Relaxed structures from a DFT study of interstitial O near the interface of amorphous Al2O3 on amorphous InGa3Zn2O8

They can include metastable forms and reference structures, such as a clean host or a free molecule. Learned potentials proposed many of the starting structures, and made any amorphous part.

A periodic cell (Al104Ga60In20O317Zn40), relaxed in HSE06:
541
Lattice="11 11 0 -11 11 0 0 0 25.3497" pbc="T T T"
Ga -2.641 3.953 0.204
O -3.137 9.367 0.218
O 7.846 9.358 0.216
Ga -2.633 14.931 0.206
O 0.285 9.898 0.282
O 0.262 20.9 0.262
In 2.526 3.904 0.385
In 2.529 14.883 0.402
O -5.408 7.197 0.687
O 5.599 7.187 0.679
Zn -3.459 11.315 0.693
Zn 7.494 11.301 0.697
Zn -7.423 11.689 0.658
Zn 3.588 11.657 0.688
Ga -1.418 9.095 0.919
Ga -5.461 16.243 0.945
Ga 5.53 16.249 0.932
Ga -1.431 20.083 0.907
Ga 3.448 7.332 0.994
Ga 3.425 18.335 0.976
O -2.074 5.508 1.135
O 3.681 5.462 1.11
O -2.059 16.487 1.127
O 3.672 16.464 1.117
In -0.039 6.198 1.213
O 1.511 7.71 1.174
O -5.225 14.19 1.182
O 5.762 14.191 1.179
In -0.031 17.19 1.223
O 1.5 18.722 1.17
O -2.026 2.875 1.571
Zn -0.079 2.875 1.639
O -2.018 13.853 1.58
Zn -0.07 13.879 1.648
O 0.315 0.986 1.723
O -7.737 10.127 1.73
O 0.338 11.994 1.743
O -8.059 13.308 1.656
O 2.953 13.288 1.677
O 3.284 10.126 1.802
Zn -9.585 9.717 1.877
Zn 1.444 9.674 1.9
O 8.957 10.533 2.124
O -2.02 10.551 2.134
O -4.726 11.363 2.175
O 6.273 11.364 2.225
O 0.693 4.495 2.32
O -1.127 7.812 2.32
O 0.72 15.486 2.342
O -1.14 18.799 2.309
Ga -4.967 13.107 2.6
Ga 6.023 13.119 2.605
O -7.085 7.824 2.747
Zn -2.72 17.392 2.744
O -5.031 5.533 2.769
Zn -2.704 6.452 2.752
O 3.931 7.801 2.766
O -5.014 16.513 2.777
O -3.774 8.025 3.072
O 7.24 7.965 3.137
Ga -0.716 11.388 3.144
Ga 10.246 11.399 3.124
Zn -2.315 3.733 3.23
Ga -5.4 7.306 3.316
Zn -2.304 14.659 3.265
Ga 5.598 7.275 3.385
Ga -7.159 9.885 3.436
Ga -8.197 13.028 3.441
Ga 3.854 9.845 3.518
In -3.724 10.027 3.456
In 7.285 9.98 3.464
Ga 2.805 13.001 3.462
O 0.382 9.852 3.604
O 0.351 20.858 3.587
O -6.367 13.542 3.833
O 4.621 13.581 3.838
O 0.941 6.757 3.917
O -3.726 13.452 3.918
O 7.262 13.538 3.893
Zn -6.255 15.596 3.895
Zn 4.729 15.612 3.869
O 0.932 17.737 3.884
Ga -0.304 19.086 3.938
Ga 1.208 4.832 4.045
Ga -0.298 8.099 3.96
O -8.132 11.364 4.123
Ga 1.237 15.826 4.077
O -1.033 1.882 4.241
O 2.907 11.36 4.196
O -2.326 5.281 4.289
Zn 2.817 7.108 4.347
O -1.009 12.855 4.284
O -2.301 16.231 4.29
Zn 2.782 18.152 4.288
O 5.448 9.63 4.4
O -5.593 9.762 4.369
O 1.686 2.918 4.549
O 3.033 5.148 4.586
O 1.747 13.964 4.574
O 3.075 16.229 4.669
O -2.38 10.693 4.922
O 8.641 10.742 4.892
O -8.052 8.926 5.014
O -5.869 7.234 5.145
O 2.997 8.893 5.071
Zn -9.401 10.346 5.093
Zn 1.63 10.3 5.141
Ga 8.252 12.578 5.144
O 4.999 7.037 5.168
Ga -2.715 12.531 5.203
Ga -5.547 13.442 5.533
Ga 5.419 13.525 5.543
O -1.029 8.04 5.616
O -5.109 15.244 5.592
O 5.866 15.311 5.602
O -0.955 19.064 5.626
Zn -0.362 2.91 5.846
O 0.433 4.693 5.763
O 0.497 15.707 5.823
Zn -0.3 13.901 5.869
Ga 4.71 8.713 6.034
Ga -6.391 8.869 5.952
O 6.564 12.186 5.994
O -4.38 12.146 6.077
In -3.222 5 6.179
In -3.213 15.967 6.168
In 2.351 3.82 6.448
Zn 4.782 16.886 6.419
O -2.315 2.873 6.477
Zn 4.748 5.702 6.534
Zn -0.312 6.341 6.533
O -2.275 13.869 6.503
In 2.417 14.886 6.518
In 9.379 9.783 6.633
Zn -0.293 17.355 6.579
In -1.904 9.602 6.68
O 0.543 10.32 6.686
O -6.978 13.452 6.705
O 0.589 21.283 6.696
O 4.028 13.464 6.757
O 6.598 8.371 6.868
O 4.516 10.35 6.998
O -6.464 10.456 6.975
O -3.918 9.193 7.216
O 7.343 9.53 7.277
Ga 6.187 10.962 7.307
O 0.898 2.453 7.44
Ga -4.695 10.841 7.38
O 0.98 13.468 7.445
O -1.856 5.734 7.456
O 1.165 7.109 7.516
O -1.864 16.725 7.455
O 1.305 18.037 7.511
O 3.35 5.092 7.672
O -4.711 6.029 7.661
O 3.615 16.097 7.738
O -6.788 8.064 7.78
Ga 0.794 8.809 7.806
Zn -9.525 11.599 7.809
Zn 1.522 11.585 7.782
O -4.767 16.767 7.788
Ga 0.872 19.726 7.83
O 4.091 7.965 7.916
O -2.151 11.285 8.051
O 9.009 11.372 8.077
Ga -6.573 12.945 8.407
O -0.941 8.971 8.545
Ga 4.423 12.981 8.481
In -2.915 13.22 8.502
In 8.069 13.253 8.5
O -0.876 19.883 8.476
Ga -7.129 9.804 8.649
Zn 2.704 6.644 8.673
Ga 3.843 9.737 8.691
O -4.873 12.221 8.67
O 6.124 12.223 8.67
Zn 2.89 17.696 8.717
In -4.821 7.849 8.766
In 6.028 7.671 8.893
O -8.957 9.569 8.899
O 1.995 9.602 8.896
O 3.183 11.747 8.906
O -7.845 11.758 8.88
Ga 5.459 15.862 8.963
O -3.875 4.013 9.086
Ga 0.371 2.755 9.22
Zn -2.23 5.162 9.234
Ga 0.424 13.731 9.224
Ga -5.37 15.72 9.214
Zn -2.141 16.11 9.241
O -3.74 14.917 9.401
O -1.284 14.216 9.51
O -1.338 3.251 9.559
O -5.5 9.745 9.593
O 5.495 9.679 9.603
O -6.523 14.296 9.649
O 0.292 0.898 9.743
Ga -1.372 10.899 9.738
O 0.276 11.868 9.695
O 4.499 14.339 9.688
Ga 9.626 10.975 9.808
O 1.634 14.974 9.848
O 1.591 3.956 9.886
Ga -1.548 18.949 9.901
O -6.151 6.324 9.974
O -3.234 7.337 9.981
Ga -1.517 7.938 9.963
O -3.256 18.337 9.987
O 4.915 6.189 10.095
O -0.959 6.255 10.384
Zn -9.028 11.077 10.389
Zn 1.95 11.078 10.391
O -0.941 17.282 10.352
Zn 6.309 11.219 10.539
Zn -4.684 11.28 10.547
O -2.744 11.995 10.54
O 2.062 6.903 10.64
O 8.22 12.028 10.553
O 2.102 17.943 10.637
Ga 3.074 3.361 10.847
Ga 3.088 14.377 10.862
O -1.202 9.488 11.032
O -1.22 20.495 10.993
In 0.692 5.397 11.225
In 0.728 16.438 11.164
O -7.984 9.799 11.337
O 2.987 9.784 11.338
O -8.527 12.754 11.537
O 2.456 12.777 11.549
In -1.853 13.595 11.649
In -1.834 2.606 11.697
Zn -3.149 6.315 11.758
Zn -3.129 17.321 11.761
Ga 4.454 17.379 11.782
Ga 4.466 6.329 11.873
Ga 2.201 8.261 11.905
Ga 2.214 19.296 11.918
O -0.02 14.561 11.983
O -0.016 3.548 12.099
O 3.573 4.638 12.088
O -5.647 12.023 12.072
O 5.349 11.993 12.061
O 3.572 15.688 12.069
O -2.8 4.455 12.154
O -2.742 15.472 12.187
O -4.909 6.917 12.426
O 6.109 6.899 12.471
Zn -7.287 11.147 12.545
Zn 3.717 11.114 12.544
O -0.689 1.055 12.82
Ga 1.088 1.534 12.806
Ga -1.13 9.103 12.874
O -0.671 12.118 12.854
Ga 1.115 12.552 12.854
Ga -1.127 20.117 12.85
O 3.501 7.466 13.006
O -2.485 7.842 12.984
O 0.647 8.331 13.017
O 3.509 18.475 12.994
O -2.476 18.854 12.976
O 0.645 19.333 13.005
O 0.659 5.652 13.322
O 0.622 16.654 13.284
Ga 6.209 12.84 13.412
Ga -4.784 12.857 13.425
O -9.003 11.053 13.514
O 2.019 11.077 13.538
Ga -4.24 8.245 13.561
Ga 6.775 8.24 13.581
O -2.944 13.111 13.62
O 8.051 13.093 13.618
O 6.015 14.649 13.688
O -4.98 14.667 13.688
Al 0.068 15.059 13.698
Al -3.16 4.086 13.842
O -4.416 10.038 13.8
O 6.58 10.03 13.809
Zn -6.866 15.096 13.813
Zn 4.151 15.146 13.792
Al 0.162 4.062 13.869
Al -3.15 15.086 13.855
O 1.387 2.79 14.053
O 1.311 13.874 14.083
Al 0.729 7.07 14.302
Al 0.721 18.058 14.283
O 9.733 10.024 14.447
O -1.265 10.034 14.453
O -1.458 4.015 14.61
Ga 9.462 11.94 14.584
Ga -1.528 11.955 14.595
O -1.43 15.031 14.621
O -3.48 5.605 14.804
Al -7.234 7.499 14.839
O -3.474 16.6 14.82
Al 3.768 7.504 14.858
O 4.23 5.704 15.029
O 4.239 16.712 15.035
O -5.198 7.617 15.108
O 5.801 7.611 15.124
O -7.59 9.302 15.098
O 3.421 9.309 15.109
O -5.454 12.364 15.131
O 5.537 12.354 15.123
Al -8.951 10.475 15.151
Al 2.06 10.481 15.175
O 2.12 6.812 15.293
Al -4.49 10.845 15.334
Al 6.5 10.84 15.34
O 2.117 17.783 15.265
O -0.64 18.283 15.344
O -0.642 7.29 15.35
O 3.335 3.429 15.537
O 3.333 14.436 15.512
Al -5.091 5.796 15.64
Al -5.096 16.791 15.643
Al -2.204 6.499 15.745
Al 1.515 2.512 15.828
Al -2.198 17.495 15.755
O -0.423 1.909 15.882
O 0.861 4.298 15.874
Al 2.563 5.133 15.869
O -2.901 11.385 15.92
O 8.092 11.379 15.919
O -0.421 12.912 15.903
Al 1.486 13.526 15.858
Al 2.589 16.13 15.896
Al -1.011 9.004 15.96
O 0.722 9.661 16.044
Al -1.005 19.997 15.951
O 0.725 20.654 16.038
O -2.695 8.223 16.099
O -8.661 11.956 16.052
O 2.333 11.977 16.051
O 0.899 15.288 16.13
O -2.689 19.22 16.102
Al -6.158 13.698 16.19
Al 4.835 13.698 16.171
Al -1.139 3.563 16.389
Al -1.107 14.576 16.409
O -5.214 9.807 16.53
O 5.786 9.798 16.542
O -5.131 15.129 16.498
O 5.872 15.126 16.485
Al -4.363 8.218 16.749
Al -6.879 9.364 16.739
Al 6.646 8.214 16.759
Al 4.121 9.357 16.76
O -1.946 5.185 16.94
O -1.938 16.187 16.95
O -2.829 2.874 16.971
O 4.096 7.641 17.013
O -6.888 7.653 17.008
O -2.826 13.88 16.96
O -4.245 6.376 17.184
O -4.242 17.374 17.19
Al -3.612 4.423 17.369
Al -3.604 15.426 17.372
Al -2.937 12.222 17.487
Al 8.056 12.212 17.485
O 2.653 5.302 17.612
O -8.034 10.201 17.644
O 2.951 10.209 17.633
O 2.722 16.32 17.634
O -6.597 12.943 17.676
O 4.407 12.945 17.665
O 1.641 2.576 17.769
Al 1.206 9.631 17.778
O 1.641 13.538 17.816
Al 1.218 20.628 17.77
Al -8.223 12.028 17.919
Al 2.776 12.035 17.924
Al 2.932 6.974 18.15
O -0.725 9.125 18.101
O -0.714 20.125 18.099
O -0.574 3.482 18.195
O 1.483 7.966 18.24
O -0.595 14.47 18.226
Al 1.266 15.355 18.237
Al 2.96 17.991 18.161
O 1.496 18.966 18.237
Al 1.277 4.342 18.344
O -4.364 11.621 18.336
O 6.635 11.614 18.341
Al 0.027 1.813 18.524
O -4.067 8.536 18.475
O 6.937 8.531 18.485
O -1.537 11.828 18.49
O 9.469 11.826 18.474
O 0.214 5.741 18.594
O -10.002 11.223 18.573
O 0.98 11.205 18.604
Al 0.028 12.814 18.561
O 0.215 16.748 18.575
Al -3.658 6.836 18.94
Al -3.652 17.83 18.949
Al -1.442 5.072 18.952
Al -0.159 7.445 18.958
Al -1.429 16.069 18.96
Al -0.15 18.443 18.956
O -3.398 4.786 19.087
O -1.912 6.873 19.082
O -3.395 15.789 19.093
O -1.907 17.874 19.092
Al 5.236 12.549 19.212
Al -5.764 12.55 19.221
Al -1.437 10.262 19.344
Al 9.563 10.26 19.333
Al -4.525 10.064 19.395
Al 6.471 10.054 19.411
O -6.184 9.361 19.642
O 4.799 9.36 19.625
O -7.506 11.934 19.672
O 3.501 11.934 19.665
O 3.552 6.798 19.771
O 3.562 17.82 19.789
O 1.957 15.267 20.038
O 1.973 4.253 20.067
O -4.946 6.441 20.096
O 6.051 6.44 20.099
O -4.94 13.911 20.133
O 6.06 13.908 20.132
O 0.574 1.906 20.238
O -2.933 10.088 20.219
O 8.073 10.104 20.217
O 0.564 12.892 20.273
Al -9.913 11.16 20.467
Al 1.076 11.15 20.49
Al -4.763 15.699 20.524
Al 6.23 15.699 20.524
Al -5.998 7.84 20.636
Al 4.995 7.838 20.619
O -8.809 9.746 20.582
O 2.193 9.745 20.595
O -5.182 11.464 20.626
O 5.81 11.459 20.626
O -1.129 4.709 20.675
O 0.276 7.501 20.677
Al -7.133 10.463 20.675
Al 3.869 10.47 20.672
O -1.118 15.708 20.68
O 0.284 18.5 20.674
Al 3.033 5.498 20.818
O -0.467 10.321 20.78
Al 3.026 16.493 20.796
O -0.457 21.331 20.76
Al 1.396 3.039 21.24
Al 1.403 14.058 21.219
O 4.456 4.594 21.38
O 4.451 15.592 21.374
Al 0.133 5.833 21.532
Al 1.816 8.153 21.531
O 6.346 8.629 21.548
Al -4.328 12.818 21.48
Al 6.663 12.815 21.48
Al 0.147 16.828 21.53
Al 1.823 19.153 21.525
O -4.65 8.605 21.587
O 1.891 6.255 21.921
O -7.314 8.234 21.879
O 3.683 8.207 21.873
Al -3.293 9.584 21.883
Al 7.71 9.589 21.875
O 1.904 17.26 21.917
O -3.733 4.88 22.029
O -2.655 13.35 21.971
O 8.335 13.352 21.973
O -3.724 15.878 22.028
Al -2.048 4.218 22.138
Al -2.037 15.221 22.14
O 2.765 13.445 22.238
O -8.231 13.451 22.247
O -9.903 11.411 22.261
O 1.096 11.388 22.287
O 0.501 3.989 22.386
O 0.523 14.999 22.389
O -6.997 10.943 22.474
O 4 10.939 22.476
Al -0.284 10.175 22.596
Al -6.779 14.381 22.645
Al 4.213 14.38 22.643
Al -0.28 21.183 22.576
O -1.814 9.062 22.717
O -1.81 20.063 22.703
O -1.13 6.041 22.765
O -3.8 11.109 22.842
O 7.197 11.106 22.839
O 5.699 13.44 22.839
O -5.29 13.45 22.837
O -1.121 17.037 22.764
O 0.903 8.821 23.038
Al -8.434 11.825 23.033
Al 2.566 11.826 23.041
O 0.905 19.835 23.027
Al -4.353 5.782 23.43
O -5.921 6.411 23.4
O 5.088 6.406 23.394
Al -4.348 16.771 23.431
Al -1.673 7.481 23.542
Al -6.711 7.93 23.477
Al 4.287 7.918 23.475
Al -5.534 10.822 23.508
Al 5.463 10.816 23.505
Al -2.467 12.368 23.46
Al 8.521 12.365 23.461
Al -1.669 18.479 23.529
O -1.684 3.779 23.931
O -0.972 11.476 23.879
O 10.026 11.482 23.856
O -1.668 14.768 23.931
O -3.346 7.122 24.024
O -3.343 18.119 24.009
Al 0.082 3.971 24.056
O 5.466 9.15 24.11
O -5.537 9.161 24.128
Al 0.097 14.968 24.058
O -6.893 14.486 24.401
O 4.1 14.476 24.403
O 2.969 8.034 24.641
O 2.957 19.031 24.629
O -8.859 11.552 24.682
O 2.161 11.552 24.698
O -4.313 4.602 24.819
Al 1.135 8.395 24.78
Al -5.238 13.596 24.757
Al 5.754 13.584 24.759
O -4.305 15.593 24.819
Al 1.123 19.399 24.77
O 5.174 11.848 24.908
O -5.835 11.87 24.892
O -3.42 12.915 24.856
O 7.569 12.905 24.859
O 0.963 5.153 24.998
O -0.66 7.715 24.983
Al -4.352 8.204 25.047
Al 6.645 8.19 25.033
O 0.971 16.146 25.013
O -0.664 18.71 24.974
O 0.556 2.595 25.052
O 0.57 13.593 25.061
Al 0.429 0.755 25.204
Al 0.449 11.751 25.225
